Zr(NEtMe)4 adsorbed on GaN(0001), with OH on three in four of the top Ga atoms and H2O on the rest, coverage 0.95 per nm², reacted: ZrC12H34N4 (with H2 from the surface, on O)
functional: r2SCAN+rVV10
remark: not checked against measurements; the slab has an unscreened polarization field; the surface is metastable, as it has a lower form; other products may be lower
reactive adsorption energy from the gas (negative if exothermic): -2.42 eV